Simulation summary

tetragonal Hf₃TiIr₁₂ (P4/mmm) by r2SCAN → interband ε2 at 3 eV 21, interband ε2 at 5 eV 14
tetragonal Zn₂In₂Bi (P4/mbm) by r2SCAN → interband ε2 at 0.5 eV 186, interband ε2 at 0.75 eV 122, interband ε2 at 1 eV 88, interband ε2 at 1.25 eV 58, interband ε2 at 1.5 eV 43, interband ε2 at 2 eV 23
orthorhombic VAu₂ (Immm) by r2SCAN → interband ε2 at 0.5 eV 42, interband ε2 at 0.75 eV 25, interband ε2 at 1 eV 23, interband ε2 at 1.25 eV 22, interband ε2 at 1.5 eV 22, interband ε2 at 2 eV 20
trigonal HfRh₃Ga₂ (P3̄m1) by r2SCAN → interband ε2 at 3 eV 13, interband ε2 at 5 eV 13